First-principles data

formula  space group  case  method  remark  result  experiment
rhombohedral ZnHgTe2  R3m  (11-20) facet, d_slab = 6.8 Å  r2SCAN+rVV10  -  conduction band minimum below the vacuum level 4.1 eV  -
monoclinic AuAg3Cu8Sn4  Cm  neutral antisite Ag on the Cu sublattice (site 6 of 6), 32 atoms per supercell  r²SCAN  -  average outward displacement of the defect's nearest neighbors 0.047 Å; maximum atomic displacement in the host lattice 0.140 Å  -
hexagonal TaNbCN  P63mc  neutral Nb monovacancy, -0.8% biaxial strain in the (0001) plane, 32-atom supercell  PBEsol  -  average outward displacement of the defect's nearest neighbors 0.018 Å; maximum atomic displacement in the host lattice 0.195 Å  -
D019 YAl3  -  neutral Y monovacancy, 24 atoms per supercell  PBEsol  -  mean density of states in a window of roughly ±0.4 eV centred on E_F 0.421 states/eV per atom  -
chalcopyrite MgSiP2  -  -  LDA  -  c44 53.66 GPa; Poisson's ratio (Hill) 0.302; isotropic aggregate V_P 7.345 km/s; transverse wave speed c_T in a polycrystalline solid 3.913 km/s; θ_D from elastic constants 476.4 K  -
nickeline (NiAs)  -  (11-20) facet, d_slab = 5.4 Å  PBEsol  -  surface energy σ 1.3 J m-2  -
Ca6MnN5  P63/mcm  neutral Ca interstitial, 24-atom cell, from the pure elements  PBEsol  -  E_f 2.5 eV  -
orthorhombic Ga4ScAl3P8  Fmm2  -  PBEsol  -  average volume per atom 21 A^3/atom  -
cotunnite-type SrH2  Pnma  (001) facet, d_slab = 14.4 Å  PBEsol  -  calculated smallest direct gap 3.014 eV  -
tetragonal LiGe  I41/amd  -  PBEsol  -  mean density of states in a window of roughly ±0.4 eV centred on E_F 0.222 states/eV per atom  -
PdSn  -  film with its surfaces parallel to the (010) planes, around 8 angstroms thick, outermost palladium swapped out for platinum  PBE  -  average nearest-neighbor distance 2.674 Å; vertical distance between the top and bottom atoms 6.321 Å; distance from a substituted site to the nearest host atom in the film 2.640 Å  -
Ga4TeSe3  -  sheet  PBE+D3(BJ)  doubtful: it includes the strain energy of another functional's geometry  E_f -0.4 eV/atom  -
rhombohedral Al2CS  R-3m  (11-20) facet, d_slab = 9.6 Å  PBE  -  conduction band minimum below the vacuum level 4.6 eV  -
monoclinic Mg5CdSSe2Te3  Cm  -  PBE  -  E_f -1.0 eV/atom  -
monoclinic HfZr3Se7S  C2  -  r²SCAN  -  conduction-band effective mass 0.23 m_0  -
cubic KPb2  Fd-3m  -  LDA  doubtful: it includes the strain energy of another functional's geometry  E_f -0.2 eV/atom  -
antiperovskite Sc3AlC  Pm-3m  neutral C monovacancy, 40 atoms per supercell  LAK  -  mean density of states in a window of roughly ±0.4 eV centred on E_F 0.259 states/eV per atom  -
orthorhombic SnPtTe4  Imma  (110) facet, d_slab = 11.4 Å  r²SCAN  doubtful: it includes the strain energy of another functional's geometry  surface energy σ 0.3 J m-2  -
ZrSiC2  R3m  -  PBE  -  lowest optical phonon frequency at Γ (imaginary shown as negative) 135.2 cm^-1  -
tetragonal Ga2AlAs2Sb  I-4m2  (100) facet, d_slab = 4.2 Å  HSE06@PBE  -  calculated smallest direct gap 1.626 eV  -
cubic AlIn3Sb4  P-43m  -  PBE  -  ρ 5.117 g/cm³; average nearest-neighbor distance 2.777 Å; a 6.531 Å; average distance from In to its 4 nearest neighbors 2.864 Å; average distance from Al to its 4 nearest neighbors 2.725 Å  -
B1 PbS  -  -  HSEsol  -  calculated band-gap energy 0.7 eV  band gap 0.41 eV (direct)
trigonal NbWSe2Te2  P3m1  substitutional Sb on the Te site (next to 3 Nb), sublattice concentration 1/8  PBE+D3(BJ)  -  a 3.409 Å; cell parameter along the c axis 13.30 Å; average of the 3 shortest interatomic distances from the doping site 2.928 Å; relative change in volume per atom -0.759 %  -
monoclinic Mg3Zn5O8  Pm  substitutional Ga on the Zn site (site 5 of 5), doped with 10% gallium  LDA  -  a 5.565 Å; lattice parameter b 3.222 Å; cell parameter along the c axis 10.26 Å; average of the 4 shortest interatomic distances from the doping site 1.877 Å; relative change in volume per atom 0.918 %  -